Within Stillinger-Weber (force field), Hg5S2SeTe2 in #119 is found to have an elastic constant C44 of 21.90 GPa, a Poisson's ratio (Hill average) of 0.352, a longitudinal speed of sound in a polycrystal of 3.021 km/s, a transverse speed of sound in a polycrystal of 1.442 km/s and an elastic Debye temperature of 157.4 K. Within MACE-MPA-0 (machine-learned potential), CsKIn2Cl6 in #146 is found to have an elastic constant C44 of 7.70 GPa, a highest zone-centre vibration of the computed cell of 260.0 cm⁻¹, a Poisson's ratio (Hill average) of 0.335, a longitudinal speed of sound in a polycrystal of 2.840 km/s, a transverse speed of sound in a polycrystal of 1.415 km/s and an elastic Debye temperature of 146.1 K. Within PET-OMat-S (machine-learned potential), Ga4P2AsSb in #115 is found to have an elastic constant C44 of 47.37 GPa, a Poisson's ratio (Hill average) of 0.245, a Vickers hardness (empirical estimate) of 5.658 GPa, a longitudinal speed of sound in a polycrystal of 4.858 km/s, a transverse speed of sound in a polycrystal of 2.824 km/s and an elastic Debye temperature of 324.5 K. Within PET-OMat-S (machine-learned potential), LaPtNiSn in #160 is found to have an elastic constant C44 of 24.29 GPa, a Poisson's ratio (Hill average) of 0.343, a longitudinal speed of sound in a polycrystal of 3.561 km/s, a transverse speed of sound in a polycrystal of 1.742 km/s and an elastic Debye temperature of 208.9 K. Ti3NbCN3 in R3m was studied in PET-MAD-S 1.6 (machine-learned potential), where its elastic constant C44 equals 180.9 GPa, its Poisson's ratio (Hill average) equals 0.252, its longitudinal speed of sound in a polycrystal equals 8.723 km/s, its transverse speed of sound in a polycrystal equals 5.026 km/s and its elastic Debye temperature equals 770.3 K. BaPbWO6 in #149 was studied in PET-MAD-S 1.6 (machine-learned potential), where its elastic constant C44 equals 26.57 GPa, its Poisson's ratio (Hill average) equals 0.345, its longitudinal speed of sound in a polycrystal equals 4.139 km/s, its transverse speed of sound in a polycrystal equals 2.014 km/s and its elastic Debye temperature equals 264.7 K. Within SevenNet-0 (machine-learned potential), Ta2CrMn in #123 is found to have an elastic constant C44 of 13.17 GPa, a Poisson's ratio (Hill average) of 0.433, a longitudinal speed of sound in a polycrystal of 4.618 km/s, a transverse speed of sound in a polycrystal of 1.591 km/s and an elastic Debye temperature of 220.8 K. Cs2RbPF6 in #225 was studied in PBEsol, where its elastic constant C44 equals 7.08 GPa, its Poisson's ratio (Hill average) equals 0.346, its longitudinal speed of sound in a polycrystal equals 3.472 km/s, its transverse speed of sound in a polycrystal equals 1.685 km/s and its elastic Debye temperature equals 208.1 K. Within MACE-MPA-0 (machine-learned potential), RuNi3Al4 in #123 is found to have an elastic constant C44 of 106.8 GPa, a Poisson's ratio (Hill average) of 0.288, a longitudinal speed of sound in a polycrystal of 6.713 km/s, a transverse speed of sound in a polycrystal of 3.663 km/s and an elastic Debye temperature of 524.4 K. SiSbSe3 in #148 was studied in rVV10, where its elastic constant C44 equals 9.94 GPa, its highest zone-centre vibration of the computed cell equals 509.3 cm⁻¹ and its Poisson's ratio (Hill average) equals 0.292. RhCu2Zn4 in I4/mmm was studied in PET-OMat-S (machine-learned potential), where its elastic constant C44 equals 74.38 GPa, its Poisson's ratio (Hill average) equals 0.302, its longitudinal speed of sound in a polycrystal equals 4.726 km/s, its transverse speed of sound in a polycrystal equals 2.518 km/s and its elastic Debye temperature equals 341.3 K. CaHgI2 in #166 was studied in PET-OMat-S (machine-learned potential), where its elastic constant C44 equals 0.68 GPa, its Poisson's ratio (Hill average) equals 0.256, its longitudinal speed of sound in a polycrystal equals 1.347 km/s, its transverse speed of sound in a polycrystal equals 0.772 km/s and its elastic Debye temperature equals 69.93 K. Within SevenNet-0 (machine-learned potential), Ba2H2O2ClBr in P3m1 is found to have an elastic constant C44 of 7.48 GPa, a Poisson's ratio (Hill average) of 0.320, a longitudinal speed of sound in a polycrystal of 3.156 km/s, a transverse speed of sound in a polycrystal of 1.624 km/s and an elastic Debye temperature of 188.1 K. CsLuO2 in #194 was studied in MACE-MPA-0 (machine-learned potential), where its elastic constant C44 equals 31.30 GPa, its Poisson's ratio (Hill average) equals 0.265, its longitudinal speed of sound in a polycrystal equals 4.447 km/s, its transverse speed of sound in a polycrystal equals 2.514 km/s and its elastic Debye temperature equals 318.1 K. Within MACE-MPA-0+D3(BJ) (machine-learned potential), NaCa2SbO in #123 is found to have an elastic constant C44 of 43.57 GPa, a Poisson's ratio (Hill average) of 0.207, a longitudinal speed of sound in a polycrystal of 5.610 km/s, a transverse speed of sound in a polycrystal of 3.410 km/s and an elastic Debye temperature of 406.6 K. Within PET-MAD-S 1.6 (machine-learned potential), MgHg2Te3 in #119 is found to have an elastic constant C44 of 16.78 GPa, a Poisson's ratio (Hill average) of 0.377, a longitudinal speed of sound in a polycrystal of 2.834 km/s, a transverse speed of sound in a polycrystal of 1.258 km/s and an elastic Debye temperature of 129.4 K. Cu3TaS3Te in #160 was studied in PET-MAD-S 1.6 (machine-learned potential), where its elastic constant C44 equals 31.59 GPa, its Poisson's ratio (Hill average) equals 0.246, its longitudinal speed of sound in a polycrystal equals 3.604 km/s, its transverse speed of sound in a polycrystal equals 2.092 km/s and its elastic Debye temperature equals 246.4 K. Within PET-OMat-S (machine-learned potential), ZrIrGa5 in #123 is found to have an elastic constant C44 of 51.54 GPa, a Poisson's ratio (Hill average) of 0.306, a longitudinal speed of sound in a polycrystal of 4.504 km/s, a transverse speed of sound in a polycrystal of 2.379 km/s and an elastic Debye temperature of 304.8 K. Within PET-MAD-S 1.6 (machine-learned potential), Hg5Se2Te3 in #160 is found to have an elastic constant C44 of 7.82 GPa, a Poisson's ratio (Hill average) of 0.384, a longitudinal speed of sound in a polycrystal of 2.652 km/s, a transverse speed of sound in a polycrystal of 1.151 km/s and an elastic Debye temperature of 120.4 K. Within SevenNet-l3i5 (machine-learned potential), IrZn2Ge in #194 is found to have an elastic constant C44 of 18.73 GPa, a Poisson's ratio (Hill average) of 0.414, a longitudinal speed of sound in a polycrystal of 3.762 km/s, a transverse speed of sound in a polycrystal of 1.443 km/s and an elastic Debye temperature of 194.4 K. Within PET-OMAD-S (machine-learned potential), BaCaLa2Cu in #123 is found to have an elastic constant C44 of 8.25 GPa, a Poisson's ratio (Hill average) of 0.199, a longitudinal speed of sound in a polycrystal of 3.162 km/s, a transverse speed of sound in a polycrystal of 1.938 km/s and an elastic Debye temperature of 191.0 K. Ca2MnO3 in #164 was studied in rigid-ion Morse (force field), where its elastic constant C44 equals 82.63 GPa, its Poisson's ratio (Hill average) equals 0.274, its longitudinal speed of sound in a polycrystal equals 7.225 km/s, its transverse speed of sound in a polycrystal equals 4.034 km/s and its elastic Debye temperature equals 572.3 K. ScTiFe4 in #216 was studied in PBEsol (remark: doubtful), where its elastic constant C44 equals 93.63 GPa, its largest spin moment on one atom equals 1.668 μB, its Poisson's ratio (Hill average) equals 0.289, its longitudinal speed of sound in a polycrystal equals 6.214 km/s, its transverse speed of sound in a polycrystal equals 3.386 km/s and its elastic Debye temperature equals 480.4 K. CdZrNi2 in P4/mmm was studied in SevenNet-l3i5 (machine-learned potential), where its elastic constant C44 equals 37.64 GPa, its Poisson's ratio (Hill average) equals 0.375, its longitudinal speed of sound in a polycrystal equals 4.360 km/s, its transverse speed of sound in a polycrystal equals 1.951 km/s and its elastic Debye temperature equals 259.5 K.